First-principles data

We ran r2SCAN meta-GGA on RbBaTeCl in R3m and found that its theoretical direct band gap is 2.15 eV. We ran HSE06 hybrid DFT on InNbO₃ in R3̄ and found that its theoretical direct band gap is 1.87 eV. When SrP₃ in C2/m is calculated with HSE06 hybrid DFT, the theoretical direct band gap is 0.26 eV. When CaEuSnCl₆ in P3m1 is calculated with r2SCAN+rVV10, the theoretical direct band gap is 0.65 eV. When LiBaP in P4/nmm is calculated with HSE06 hybrid DFT, the theoretical direct band gap is 0.80 eV. When LiNbSi₂O₇·3H₂O in P1 is calculated with r2SCAN meta-GGA, the theoretical direct band gap is 4.34 eV. We ran HSE06 hybrid DFT on KNO₂ in Imm2 and found that its theoretical direct band gap is 4.62 eV. When BiBr in C2/m is calculated with HSE06 hybrid DFT, the theoretical direct band gap is 1.26 eV.